Calculated properties

VSi2 on GaP(001) / r²SCAN / interfacial energy σ 1.69 J m-2